PBEsol ΔSCF on r2SCAN+rVV10 geometries predicts that a C atom (in C13H17HfO; bonded to H, 2 C and Hf; one of 8 alike) of the adsorbed product of the step Si-H* + Hf(MeCp)2Me(OMe) → Si-Hf(MeCp)2(OMe)* + CH4 on H-terminated Si(100)-(2×1) (one H per dimer atom) (coverage 0.85 per nm²) (remark: not checked against measurements; the product may have lower forms) has a core-level C 1s binding-energy shift (relative to C bonded to H, 2 C and Hf in gaseous Hf(MeCp)2Me(OMe), a mean over 4 such atoms) of -0.34 eV.